Computed values

When a substitutional palladium impurity at the hafnium site in polar orthorhombic HfO2 (Pca21) is calculated with r2SCAN (remark: the spin is unsure), the μ_Pd in the PAW sphere at defect charge state q = +1 is 0.11 Bohr magnetons, the μ_Pd in the PAW sphere at defect charge state q = -1 is 0.62 Bohr magnetons and the μ_Pd in the PAW sphere at defect charge state q = -3 is 0.79 Bohr magnetons.